First-principles data

With DFT-r2SCAN, we obtain for HP-KB3O5 [C2/c] a vibrational free energy F$_{vib}$ at T = 50 K of 118 meV atom⁻¹, a vibrational free energy F$_{vib}$ at T = 100 K of 117 meV atom⁻¹, a vibrational free energy F$_{vib}$ at T = 200 K of 111 meV atom⁻¹, a vibrational free energy F$_{vib}$ at T = 298 K of 100 meV atom⁻¹, a vibrational free energy F$_{vib}$ at T = 600 K of 41 meV atom⁻¹ and a vibrational free energy F$_{vib}$ at T = 1000 K of -84 meV atom⁻¹. With DFT-r2SCAN, we obtain for monoclinic BaPt(PO$_{4}$)$_{2}$ [C2/m] a vibrational free energy F$_{vib}$ at T = 50 K of 88 meV atom⁻¹, a vibrational free energy F$_{vib}$ at T = 100 K of 87 meV atom⁻¹, a vibrational free energy F$_{vib}$ at T = 200 K of 77 meV atom⁻¹, a vibrational free energy F$_{vib}$ at T = 298 K of 62 meV atom⁻¹, a vibrational free energy F$_{vib}$ at T = 600 K of -17 meV atom⁻¹ and a vibrational free energy F$_{vib}$ at T = 1000 K of -173 meV atom⁻¹. With DFT-r2SCAN, we obtain for tetragonal Ta$_{2}$Co [I4/mcm] a vibrational free energy F$_{vib}$ at T = 50 K of 29 meV atom⁻¹, a vibrational free energy F$_{vib}$ at T = 100 K of 25 meV atom⁻¹, a vibrational free energy F$_{vib}$ at T = 200 K of 5 meV atom⁻¹, a vibrational free energy F$_{vib}$ at T = 298 K of -26 meV atom⁻¹, a vibrational free energy F$_{vib}$ at T = 600 K of -164 meV atom⁻¹ and a vibrational free energy F$_{vib}$ at T = 1000 K of -406 meV atom⁻¹. Calculations on chalcopyrite LiInSe2 [I-42d] with r²SCAN+rVV10 yield a vibrational free energy F$_{vib}$ at T = 50 K of 33 meV atom⁻¹, a vibrational free energy F$_{vib}$ at T = 100 K of 28 meV atom⁻¹, a vibrational free energy F$_{vib}$ at T = 200 K of 7 meV atom⁻¹, a vibrational free energy F$_{vib}$ at T = 298 K of -25 meV atom⁻¹, a vibrational free energy F$_{vib}$ at T = 600 K of -163 meV atom⁻¹ and a vibrational free energy F$_{vib}$ at T = 1000 K of -406 meV atom⁻¹. With DFT-r2SCAN, we obtain for orthorhombic Ca$_{5}$Zr$_{3}$F$_{22}$ [P2$_{1}$2$_{1}$2] a vibrational free energy F$_{vib}$ at T = 50 K of 52 meV atom⁻¹, a vibrational free energy F$_{vib}$ at T = 100 K of 50 meV atom⁻¹, a vibrational free energy F$_{vib}$ at T = 200 K of 40 meV atom⁻¹, a vibrational free energy F$_{vib}$ at T = 298 K of 20 meV atom⁻¹, a vibrational free energy F$_{vib}$ at T = 600 K of -78 meV atom⁻¹ and a vibrational free energy F$_{vib}$ at T = 1000 K of -265 meV atom⁻¹. With r²SCAN+rVV10, we obtain for PbSb2Te4 [R-3m] a vibrational free energy F$_{vib}$ at T = 50 K of 14 meV atom⁻¹, a vibrational free energy F$_{vib}$ at T = 100 K of 5 meV atom⁻¹, a vibrational free energy F$_{vib}$ at T = 200 K of -29 meV atom⁻¹, a vibrational free energy F$_{vib}$ at T = 298 K of -75 meV atom⁻¹, a vibrational free energy F$_{vib}$ at T = 600 K of -260 meV atom⁻¹ and a vibrational free energy F$_{vib}$ at T = 1000 K of -566 meV atom⁻¹. Calculations on cubic MoFeGe [F$\bar{4}$3m] with DFT-r2SCAN yield a vibrational free energy F$_{vib}$ at T = 50 K of 43 meV atom⁻¹, a vibrational free energy F$_{vib}$ at T = 100 K of 41 meV atom⁻¹, a vibrational free energy F$_{vib}$ at T = 200 K of 30 meV atom⁻¹, a vibrational free energy F$_{vib}$ at T = 298 K of 8 meV atom⁻¹, a vibrational free energy F$_{vib}$ at T = 600 K of -99 meV atom⁻¹ and a vibrational free energy F$_{vib}$ at T = 1000 K of -299 meV atom⁻¹. With r²SCAN+rVV10, we obtain for triclinic C$_{4}$H$_{12}$O$_{14}$P$_{2}$Zn [P$\bar{1}$] a vibrational free energy F$_{vib}$ at T = 50 K of 181 meV atom⁻¹, a vibrational free energy F$_{vib}$ at T = 100 K of 180 meV atom⁻¹, a vibrational free energy F$_{vib}$ at T = 200 K of 174 meV atom⁻¹, a vibrational free energy F$_{vib}$ at T = 298 K of 163 meV atom⁻¹, a vibrational free energy F$_{vib}$ at T = 600 K of 109 meV atom⁻¹ and a vibrational free energy F$_{vib}$ at T = 1000 K of -5 meV atom⁻¹. With r²SCAN+rVV10, we obtain for tetragonal Ag$_{2}$HgI$_{4}$ [I$\bar{4}$] a vibrational free energy F$_{vib}$ at T = 50 K of 10 meV atom⁻¹, a vibrational free energy F$_{vib}$ at T = 100 K of -2 meV atom⁻¹, a vibrational free energy F$_{vib}$ at T = 200 K of -43 meV atom⁻¹, a vibrational free energy F$_{vib}$ at T = 298 K of -95 meV atom⁻¹, a vibrational free energy F$_{vib}$ at T = 600 K of -301 meV atom⁻¹ and a vibrational free energy F$_{vib}$ at T = 1000 K of -634 meV atom⁻¹. With DFT-r2SCAN, we obtain for orthorhombic NbPt [Pmma] a vibrational free energy F$_{vib}$ at T = 50 K of 27 meV atom⁻¹, a vibrational free energy F$_{vib}$ at T = 100 K of 23 meV atom⁻¹, a vibrational free energy F$_{vib}$ at T = 200 K of 3 meV atom⁻¹, a vibrational free energy F$_{vib}$ at T = 298 K of -29 meV atom⁻¹, a vibrational free energy F$_{vib}$ at T = 600 K of -169 meV atom⁻¹ and a vibrational free energy F$_{vib}$ at T = 1000 K of -414 meV atom⁻¹. With r²SCAN+U, we obtain for LaNiF5 [C2/c] a vibrational free energy F$_{vib}$ at T = 50 K of 44 meV atom⁻¹, a vibrational free energy F$_{vib}$ at T = 100 K of 41 meV atom⁻¹, a vibrational free energy F$_{vib}$ at T = 200 K of 26 meV atom⁻¹, a vibrational free energy F$_{vib}$ at T = 298 K of 1 meV atom⁻¹, a vibrational free energy F$_{vib}$ at T = 600 K of -114 meV atom⁻¹ and a vibrational free energy F$_{vib}$ at T = 1000 K of -325 meV atom⁻¹. Calculations on moganite-type AlPO4 [P2/c] with DFT-r2SCAN yield a vibrational free energy F$_{vib}$ at T = 50 K of 102 meV atom⁻¹, a vibrational free energy F$_{vib}$ at T = 100 K of 101 meV atom⁻¹, a vibrational free energy F$_{vib}$ at T = 200 K of 94 meV atom⁻¹, a vibrational free energy F$_{vib}$ at T = 298 K of 82 meV atom⁻¹, a vibrational free energy F$_{vib}$ at T = 600 K of 15 meV atom⁻¹ and a vibrational free energy F$_{vib}$ at T = 1000 K of -124 meV atom⁻¹. With r²SCAN+rVV10, we obtain for monoclinic InSe [C2/m] a vibrational free energy F$_{vib}$ at T = 50 K of 22 meV atom⁻¹, a vibrational free energy F$_{vib}$ at T = 100 K of 16 meV atom⁻¹, a vibrational free energy F$_{vib}$ at T = 200 K of -11 meV atom⁻¹, a vibrational free energy F$_{vib}$ at T = 298 K of -48 meV atom⁻¹, a vibrational free energy F$_{vib}$ at T = 600 K of -208 meV atom⁻¹ and a vibrational free energy F$_{vib}$ at T = 1000 K of -480 meV atom⁻¹. Calculations on tetragonal PtSnO$_{4}$ [I4$_{1}$md] with DFT-r2SCAN yield a vibrational free energy F$_{vib}$ at T = 50 K of 74 meV atom⁻¹, a vibrational free energy F$_{vib}$ at T = 100 K of 73 meV atom⁻¹, a vibrational free energy F$_{vib}$ at T = 200 K of 65 meV atom⁻¹, a vibrational free energy F$_{vib}$ at T = 298 K of 50 meV atom⁻¹, a vibrational free energy F$_{vib}$ at T = 600 K of -31 meV atom⁻¹ and a vibrational free energy F$_{vib}$ at T = 1000 K of -192 meV atom⁻¹. Calculations on tetragonal LiUN$_{2}$ [I4$_{1}$/amd] with DFT-r2SCAN yield a vibrational free energy F$_{vib}$ at T = 50 K of 59 meV atom⁻¹, a vibrational free energy F$_{vib}$ at T = 100 K of 57 meV atom⁻¹, a vibrational free energy F$_{vib}$ at T = 200 K of 48 meV atom⁻¹, a vibrational free energy F$_{vib}$ at T = 298 K of 30 meV atom⁻¹, a vibrational free energy F$_{vib}$ at T = 600 K of -61 meV atom⁻¹ and a vibrational free energy F$_{vib}$ at T = 1000 K of -239 meV atom⁻¹. With r²SCAN+rVV10, we obtain for monoclinic C$_{2}$H$_{6}$N$_{4}$O [P2$_{1}$/c] a vibrational free energy F$_{vib}$ at T = 50 K of 217 meV atom⁻¹, a vibrational free energy F$_{vib}$ at T = 100 K of 215 meV atom⁻¹, a vibrational free energy F$_{vib}$ at T = 200 K of 209 meV atom⁻¹, a vibrational free energy F$_{vib}$ at T = 298 K of 199 meV atom⁻¹, a vibrational free energy F$_{vib}$ at T = 600 K of 147 meV atom⁻¹ and a vibrational free energy F$_{vib}$ at T = 1000 K of 42 meV atom⁻¹. With r²SCAN+U, we obtain for Ba2NiFe10Sn2O22 [P-3m1] a vibrational free energy F$_{vib}$ at T = 50 K of 65 meV atom⁻¹, a vibrational free energy F$_{vib}$ at T = 100 K of 63 meV atom⁻¹, a vibrational free energy F$_{vib}$ at T = 200 K of 55 meV atom⁻¹, a vibrational free energy F$_{vib}$ at T = 298 K of 39 meV atom⁻¹, a vibrational free energy F$_{vib}$ at T = 600 K of -47 meV atom⁻¹ and a vibrational free energy F$_{vib}$ at T = 1000 K of -216 meV atom⁻¹. With r²SCAN+rVV10, we obtain for rhombohedral CaIn$_{2}$As$_{2}$ [R$\bar{3}$m] a vibrational free energy F$_{vib}$ at T = 50 K of 25 meV atom⁻¹, a vibrational free energy F$_{vib}$ at T = 100 K of 20 meV atom⁻¹, a vibrational free energy F$_{vib}$ at T = 200 K of -3 meV atom⁻¹, a vibrational free energy F$_{vib}$ at T = 298 K of -38 meV atom⁻¹, a vibrational free energy F$_{vib}$ at T = 600 K of -187 meV atom⁻¹ and a vibrational free energy F$_{vib}$ at T = 1000 K of -444 meV atom⁻¹. With DFT-r2SCAN, we obtain for stannite Cu$_{2}$CdSnSe$_{4}$ a vibrational free energy F$_{vib}$ at T = 50 K of 23 meV atom⁻¹, a vibrational free energy F$_{vib}$ at T = 100 K of 17 meV atom⁻¹, a vibrational free energy F$_{vib}$ at T = 200 K of -8 meV atom⁻¹, a vibrational free energy F$_{vib}$ at T = 298 K of -44 meV atom⁻¹, a vibrational free energy F$_{vib}$ at T = 600 K of -200 meV atom⁻¹ and a vibrational free energy F$_{vib}$ at T = 1000 K of -466 meV atom⁻¹. With r²SCAN+U, we obtain for monoclinic Sr$_{2}$WMoO$_{6}$ [P2$_{1}$/c] a vibrational free energy F$_{vib}$ at T = 50 K of 58 meV atom⁻¹, a vibrational free energy F$_{vib}$ at T = 100 K of 56 meV atom⁻¹, a vibrational free energy F$_{vib}$ at T = 200 K of 45 meV atom⁻¹, a vibrational free energy F$_{vib}$ at T = 298 K of 26 meV atom⁻¹, a vibrational free energy F$_{vib}$ at T = 600 K of -71 meV atom⁻¹ and a vibrational free energy F$_{vib}$ at T = 1000 K of -256 meV atom⁻¹. Calculations on tetragonal Cu$_{2}$ZnMnTe$_{4}$ [I$\bar{4}$2m] with r²SCAN+rVV10 yield a vibrational free energy F$_{vib}$ at T = 50 K of 22 meV atom⁻¹, a vibrational free energy F$_{vib}$ at T = 100 K of 15 meV atom⁻¹, a vibrational free energy F$_{vib}$ at T = 200 K of -12 meV atom⁻¹, a vibrational free energy F$_{vib}$ at T = 298 K of -51 meV atom⁻¹, a vibrational free energy F$_{vib}$ at T = 600 K of -213 meV atom⁻¹ and a vibrational free energy F$_{vib}$ at T = 1000 K of -488 meV atom⁻¹. Calculations on tetragonal CoAsO$_{4}$ [I4$_{1}$md] with r²SCAN+U yield a vibrational free energy F$_{vib}$ at T = 50 K of 88 meV atom⁻¹, a vibrational free energy F$_{vib}$ at T = 100 K of 88 meV atom⁻¹, a vibrational free energy F$_{vib}$ at T = 200 K of 83 meV atom⁻¹, a vibrational free energy F$_{vib}$ at T = 298 K of 73 meV atom⁻¹, a vibrational free energy F$_{vib}$ at T = 600 K of 11 meV atom⁻¹ and a vibrational free energy F$_{vib}$ at T = 1000 K of -124 meV atom⁻¹. With DFT-r2SCAN, we obtain for monoclinic LiAg$_{3}$Ir$_{2}$O$_{6}$ [C2/m] a vibrational free energy F$_{vib}$ at T = 50 K of 56 meV atom⁻¹, a vibrational free energy F$_{vib}$ at T = 100 K of 53 meV atom⁻¹, a vibrational free energy F$_{vib}$ at T = 200 K of 40 meV atom⁻¹, a vibrational free energy F$_{vib}$ at T = 298 K of 18 meV atom⁻¹, a vibrational free energy F$_{vib}$ at T = 600 K of -86 meV atom⁻¹ and a vibrational free energy F$_{vib}$ at T = 1000 K of -281 meV atom⁻¹. With DFT-r2SCAN, we obtain for Fe5Al8 [I-43m] a vibrational free energy F$_{vib}$ at T = 50 K of 47 meV atom⁻¹, a vibrational free energy F$_{vib}$ at T = 100 K of 45 meV atom⁻¹, a vibrational free energy F$_{vib}$ at T = 200 K of 33 meV atom⁻¹, a vibrational free energy F$_{vib}$ at T = 298 K of 13 meV atom⁻¹, a vibrational free energy F$_{vib}$ at T = 600 K of -91 meV atom⁻¹ and a vibrational free energy F$_{vib}$ at T = 1000 K of -287 meV atom⁻¹. With r²SCAN+rVV10, we obtain for YPaS4 [C2/m] a vibrational free energy F$_{vib}$ at T = 50 K of 36 meV atom⁻¹, a vibrational free energy F$_{vib}$ at T = 100 K of 32 meV atom⁻¹, a vibrational free energy F$_{vib}$ at T = 200 K of 15 meV atom⁻¹, a vibrational free energy F$_{vib}$ at T = 298 K of -13 meV atom⁻¹, a vibrational free energy F$_{vib}$ at T = 600 K of -139 meV atom⁻¹ and a vibrational free energy F$_{vib}$ at T = 1000 K of -366 meV atom⁻¹. Calculations on GaAlN2 [Pmc21] with DFT-r2SCAN yield a vibrational free energy F$_{vib}$ at T = 50 K of 88 meV atom⁻¹, a vibrational free energy F$_{vib}$ at T = 100 K of 88 meV atom⁻¹, a vibrational free energy F$_{vib}$ at T = 200 K of 83 meV atom⁻¹, a vibrational free energy F$_{vib}$ at T = 298 K of 73 meV atom⁻¹, a vibrational free energy F$_{vib}$ at T = 600 K of 10 meV atom⁻¹ and a vibrational free energy F$_{vib}$ at T = 1000 K of -127 meV atom⁻¹. Calculations on tetragonal AgZn$_{2}$AlO$_{4}$ [I$\bar{4}$2m] with DFT-r2SCAN yield a vibrational free energy F$_{vib}$ at T = 50 K of 63 meV atom⁻¹, a vibrational free energy F$_{vib}$ at T = 100 K of 60 meV atom⁻¹, a vibrational free energy F$_{vib}$ at T = 200 K of 48 meV atom⁻¹, a vibrational free energy F$_{vib}$ at T = 298 K of 28 meV atom⁻¹, a vibrational free energy F$_{vib}$ at T = 600 K of -69 meV atom⁻¹ and a vibrational free energy F$_{vib}$ at T = 1000 K of -253 meV atom⁻¹. Calculations on cubic BaSr$_{3}$O$_{4}$ [Pm$\bar{3}$m] with DFT-r2SCAN yield a vibrational free energy F$_{vib}$ at T = 50 K of 37 meV atom⁻¹, a vibrational free energy F$_{vib}$ at T = 100 K of 34 meV atom⁻¹, a vibrational free energy F$_{vib}$ at T = 200 K of 17 meV atom⁻¹, a vibrational free energy F$_{vib}$ at T = 298 K of -10 meV atom⁻¹, a vibrational free energy F$_{vib}$ at T = 600 K of -134 meV atom⁻¹ and a vibrational free energy F$_{vib}$ at T = 1000 K of -357 meV atom⁻¹. Calculations on monoclinic C$_{5}$H$_{8}$F$_{4}$N$_{2}$O [C2/c] with r²SCAN+rVV10 yield a vibrational free energy F$_{vib}$ at T = 50 K of 195 meV atom⁻¹, a vibrational free energy F$_{vib}$ at T = 100 K of 193 meV atom⁻¹, a vibrational free energy F$_{vib}$ at T = 200 K of 186 meV atom⁻¹, a vibrational free energy F$_{vib}$ at T = 298 K of 176 meV atom⁻¹, a vibrational free energy F$_{vib}$ at T = 600 K of 123 meV atom⁻¹ and a vibrational free energy F$_{vib}$ at T = 1000 K of 15 meV atom⁻¹. Calculations on triclinic Ba$_{2}$Cu$_{7}$(AsO$_{4}$)$_{6}$ [P$\bar{1}$] with DFT-r2SCAN yield a vibrational free energy F$_{vib}$ at T = 50 K of 69 meV atom⁻¹, a vibrational free energy F$_{vib}$ at T = 100 K of 67 meV atom⁻¹, a vibrational free energy F$_{vib}$ at T = 200 K of 56 meV atom⁻¹, a vibrational free energy F$_{vib}$ at T = 298 K of 38 meV atom⁻¹, a vibrational free energy F$_{vib}$ at T = 600 K of -53 meV atom⁻¹ and a vibrational free energy F$_{vib}$ at T = 1000 K of -228 meV atom⁻¹. With DFT-r2SCAN, we obtain for stannite Cu$_{2}$FeSnS$_{4}$ a vibrational free energy F$_{vib}$ at T = 50 K of 36 meV atom⁻¹, a vibrational free energy F$_{vib}$ at T = 100 K of 33 meV atom⁻¹, a vibrational free energy F$_{vib}$ at T = 200 K of 15 meV atom⁻¹, a vibrational free energy F$_{vib}$ at T = 298 K of -13 meV atom⁻¹, a vibrational free energy F$_{vib}$ at T = 600 K of -140 meV atom⁻¹ and a vibrational free energy F$_{vib}$ at T = 1000 K of -367 meV atom⁻¹. With r²SCAN+rVV10, we obtain for monoclinic BaAsSe$_{3}$ [P2$_{1}$/c] a vibrational free energy F$_{vib}$ at T = 50 K of 23 meV atom⁻¹, a vibrational free energy F$_{vib}$ at T = 100 K of 17 meV atom⁻¹, a vibrational free energy F$_{vib}$ at T = 200 K of -10 meV atom⁻¹, a vibrational free energy F$_{vib}$ at T = 298 K of -48 meV atom⁻¹, a vibrational free energy F$_{vib}$ at T = 600 K of -209 meV atom⁻¹ and a vibrational free energy F$_{vib}$ at T = 1000 K of -481 meV atom⁻¹.